CHGNet 0.3.0 (machine-learned potential) gives a free-standing 2D crystal of GaTlSSe an in-plane ⟨Y2D⟩ of 31.60 N/m.
GGA-PBE gives Ag5LaBa2Te6 (C2/m, #12) a theoretical smallest valence-to-conduction band gap at the same k-point of 1.105 eV.
PET-OMat-S (machine-learned potential) predicts that Mo2NbTi (Imm2, #44) has a mean atomic volume of 16.5 Å3/atom.
GGA-PBEsol gives MnCdSe2 (Cm, #8) (-0.8% biaxial strain parallel to (010)) a mean atomic volume of 25.7 Å3/atom.